Simulation summary

tetragonal Au3AsSe4 (space group I-42m, tetragonal) | MACE-MPA-0 (machine-learned potential) | highest zone-centre vibration of the computed cell: 174.7 cm⁻¹
tetragonal NiCrV4 (space group P4/mmm, tetragonal) | PET-OMat-S (machine-learned potential) | lowest optical phonon at the zone centre (negative if imaginary): 106.5 cm⁻¹
trigonal K3ClBr2 (space group P-3m1, trigonal) | DFT (r2SCAN) | calculated band gap: 5.15 eV
TiAlAg2 (space group Cmcm) | DFT (PBEsol) | bulk modulus: 124 GPa
monoclinic BiHgOTe (space group C2, monoclinic) | MACE-MPA-0 (machine-learned potential) | volume: 25.4 Å³ per atom
trigonal Al3CuLa2 (space group P3m1, trigonal) | DFT (PBEsol) | bulk modulus: 60 GPa
rhombohedral AlCrF6 (space group R-3, rhombohedral) | HSE12s | elastic Debye temperature: 560.0 K
SiSSe (space group C2/m), -4.5% biaxial strain in the (001) plane | r²SCAN+D3(BJ) | energy relative to the unstrained cell: 27.01 meV/atom | mean in-plane stress, positive in tension: -4.029 GPa
RhPtSi (space group F-43m) | DFT-LDA | lowest optical phonon at the zone centre (negative if imaginary): 218.1 cm⁻¹
ScPt2Si2 (space group C2/m) | AM05 | energy of formation: -0.99 eV per atom
orthorhombic AlCu4Ti (space group Cmmm, orthorhombic) | hybrid DFT (HSE06) | volume: 12.9 Å³ per atom
Ta5NbN6 (space group I4/mmm) | DFT (r2SCAN) | density: 11.84 g/cm³ | mean distance to the nearest neighbour: 2.102 Å | lattice constant a: 6.027 Å | lattice constant c: 8.351 Å | mean distance from Nb to its 4 nearest neighbours: 2.143 Å | mean distance from Ta to its 4 nearest neighbours: 2.111 Å